Calculated properties

| Crystal | Symmetry | Case | Theory | Remark | Result |
|---|---|---|---|---|---|
| Ag2AsS2 | C2/m | - | r²SCAN | - | mean Ag on-site force constant 50 N/m; mean As on-site force constant 166 N/m; mean S on-site force constant 117 N/m |
| NaSrAs | No. 189 | temperature: 300 K | r2SCAN+rVV10 | - | median mean free path of heat-carrying phonons 21 nm; κ-weighted median phonon speed 2.3 km/s; median relaxation time of heat-carrying phonons 9.1 ps |
| GdCuS2 | P21/c | at 300 K | r²SCAN | - | κ_lat 1.9 W/(m K); isotopically pure lattice thermal conductivity 1.9 W/(m K); lattice thermal conductivity of a polycrystal with 100 nm grains 1.3 W/(m K); phononic thermal diffusivity 0.93 mm²/s; volumetric heat capacity at constant volume 2.04 MJ/(m³ K); heat-capacity-weighted anharmonic linewidth-to-frequency ratio in percent 4.3 |
| LaNiSi | No. 109 | - | r²SCAN | - | maximum phonon energy 38 meV |
| V2O5 | No. 14 | conduction electrons | r2SCAN+SOC | - | S at carrier concentration 1e+18 cm⁻³ and T = 600 K -671 uV/K; S at carrier concentration 1e+19 cm⁻³ and T = 600 K -474 uV/K; S at carrier concentration 1e+20 cm⁻³ and T = 600 K -286 uV/K; S at carrier concentration 1e+21 cm⁻³ and T = 600 K -134 uV/K |
| Sr2CaBN3 | P4/mmm | - | r²SCAN | - | 1D u_rms(Sr) at 0 K 0.040 Å; 1D u_rms(Ca) at 0 K 0.056 Å; 1D u_rms(B) at 0 K 0.064 Å; 1D u_rms(N) at 0 K 0.069 Å |
| Sm3MnGaS7 | No. 173 | - | r²SCAN | - | rms displacement of Sm along c at 298 K 0.094 Å; root mean square atomic displacement (Sm, ⊥ c, 298 K) 0.089 Å; rms displacement of Mn along c at 298 K 0.096 Å; root mean square atomic displacement (Mn, ⊥ c, 298 K) 0.101 Å; rms displacement of Ga along c at 298 K 0.078 Å; root mean square atomic displacement (Ga, ⊥ c, 298 K) 0.094 Å |
| Ag2GaAlTe4 | I-4 | - | r2SCAN+SOC | - | intrinsic σ/τ at 600 K 9.4e-05 ×10¹⁸ per Ω m s; intrinsic σ/τ at 900 K 0.0057 ×10¹⁸ per Ω m s |
| Ti3Ni4Bi2Sb2 | No. 121 | conduction electrons | r2SCAN+SOC | The undoped crystal's own electrons and holes change the coefficient by 10 μV/K or more up to 10¹⁹ per cm³ at 600 K and up to 10²⁰ at 900 K, and the second set's often at heavier doping and lower temperature too. Those values hang on the gap, and on giving electrons and holes the same relaxation time. HSE06 gives these bands a gap of 0.63 eV | S at carrier concentration 1e+18 cm⁻³ and T = 300 K -597 uV/K; S at carrier concentration 1e+19 cm⁻³ and T = 300 K -400 uV/K; S at carrier concentration 1e+20 cm⁻³ and T = 300 K -214 uV/K; S at carrier concentration 1e+21 cm⁻³ and T = 300 K -80 uV/K |
| Mg2(SeO3)F2 | No. 62 | temperature: 600 K | r²SCAN | - | κ_L,a 3.0 W/(m K); phonon thermal conductivity along b 4.4 W/(m K); lattice thermal conductivity κ_l in the c direction 3.0 W/(m K) |
| half-Heusler HfRhBi | - | - | r²SCAN | - | ε_s 24.8 |
| K2PdP2 | No. 63 | temperature: 300 K | r2SCAN+rVV10 | - | cubic force at classical thermal amplitudes (% of harmonic) 22; percentage contribution of four-phonon processes to the scattering of heat-carrying phonons 13; percentage of κ_lat carried by phonon coherences 10 |
| LaInWO6 | No. 163 | conduction electrons | HSE06+SOC | - | peak τ-scaled power factor σS²/τ at 300 K under the constraint abs(S) ≥ 100 μV K⁻¹ 4.2 ×10¹⁰ W/(m K² s) |
| Cd4OS3 | No. 31 | - | r²SCAN | - | dω/dP of the highest-frequency phonon 9.4 cm-1/GPa; mode Grüneisen parameter of the highest-frequency phonon 1.61; lowest mode gamma of vibrations at 50 cm-1 or higher -2.1; bulk modulus B 70 GPa |
| NbRhSi | Pnma | - | HSE06+SOC | - | intrinsic thermopower at 300 K 9 uV/K; intrinsic thermopower at 600 K 9 uV/K; intrinsic thermopower at 900 K 8 uV/K |
| BaCu2S2 | Pnma | - | r2SCAN+SOC | - | intrinsic σ/τ at 900 K 0.0025 ×10¹⁸ per Ω m s |
| Hf2C | No. 227 | - | r²SCAN | - | plasma frequency ω_p 2.9 eV; rms electron speed at E_F 0.38 ×10⁶ m/s; ħω_ln 20 meV; ħω̄_2 36 meV; λ⟨(ħω)²⟩ 230 meV²; energy below which phonons contribute 50% of the EPC constant λ 17 meV |
| EuPS3 | No. 14 | - | r2SCAN and HSE06 | - | ν of the strongest IR band 569 cm⁻¹; intensity of the strongest infrared line 358 km/mol; ΣI_IR 1298 km/mol; highest longitudinal-optic (LO) polar mode frequency 617 cm⁻¹ |
| half-Heusler HfCoBi | - | - | r²SCAN | - | F_vib including zero-point energy at 50 K 28 meV/atom; F_vib including zero-point energy at 100 K 23 meV/atom; F_vib including zero-point energy at 200 K 3 meV/atom; F_vib including zero-point energy at 298 K -29 meV/atom; F_vib including zero-point energy at 600 K -170 meV/atom; F_vib including zero-point energy at 1000 K -416 meV/atom |
| BiGaS3 | No. 40 | conduction electrons | r2SCAN+SOC | - | S at carrier concentration 1e+18 cm⁻³ and T = 900 K -624 uV/K; S at carrier concentration 1e+19 cm⁻³ and T = 900 K -428 uV/K; S at carrier concentration 1e+20 cm⁻³ and T = 900 K -245 uV/K; S at carrier concentration 1e+21 cm⁻³ and T = 900 K -109 uV/K |
| PdPtTeO6 | No. 163 | temperature: 300 K | r²SCAN | - | median mean free path of heat-carrying phonons 84 nm; κ-weighted median phonon speed 2.7 km/s; median relaxation time of heat-carrying phonons 28 ps |
| Zr3AlO | Cmcm | - | r²SCAN | - | rms electron speed at E_F 0.43 ×10⁶ m/s; ħω_ln 21 meV; ħω̄_2 26 meV; λ⟨(ħω)²⟩ 280 meV²; energy below which phonons contribute 50% of the EPC constant λ 20 meV; maximum phonon energy 52 meV |
| Ca2Si5N8 | No. 9 | positive charge carriers (holes) | HSE06+SOC | - | S at carrier concentration 1e+18 cm⁻³ and T = 600 K 750 uV/K; S at carrier concentration 1e+19 cm⁻³ and T = 600 K 551 uV/K; S at carrier concentration 1e+20 cm⁻³ and T = 600 K 353 uV/K; S at carrier concentration 1e+21 cm⁻³ and T = 600 K 154 uV/K |
| SrZnB2O5 | No. 5 | - | r²SCAN | - | maximum longitudinal piezoelectric coefficient e_33* 0.75 C/m²; longitudinal d_max 9.5 pC/N; maximum shear piezoelectric response d_shear 21.8 pC/N; unsigned hydrostatic piezo coefficient d_h 2.2 pC/N; piezoelectric voltage constant g_33 maximized over crystal orientation 126 mV m/N; highest electromechanical coupling constant K² (thickness mode) 4.2 % |